Computed values

With r²SCAN, we obtain for Rh_Cu in a-Cu50Zr50 (mean over sites) (remark: not checked against measurements; a learned potential made the glass; some hops end in hardly any well; sites were chosen for an easy hop of the host's atom) a hopping barrier to a neighbouring vacant Cu site of 0.86 eV. Calculations on an isolated pair of neutral Ge and Pt atoms (lowest electronic state found, classical scattering by the repulsive part of the potential, Ge striking Pt at rest, by laboratory energy) with scalar-relativistic r2SCAN (remark: not checked against measurements) yield a −(1/N)(dE/dx)_n at E = 137 eV of 251 eV Å², a −(1/N)(dE/dx)_n at E = 412 eV of 498 eV Å², a −(1/N)(dE/dx)_n at E = 1372 eV of 940 eV Å² and a −(1/N)(dE/dx)_n at E = 4117 eV of 1580 eV Å².